Within PBEsol, cubic NiPd7Cu4Sn4 (P-43m) is found to have a heat of formation of -0.38 eV/atom.

Within r2SCAN, orthorhombic SrZnGa2 (Cmcm) is found to have a heat of formation of -0.36 eV/atom.

triclinic As2SO (P-1) was studied in HSE06+D3(BJ), where its heat of formation equals -0.35 eV/atom.

monoclinic ordered PbS0.25Se0.75 (P2_1/m) was studied in PBEsol, where its heat of formation equals -0.54 eV/atom.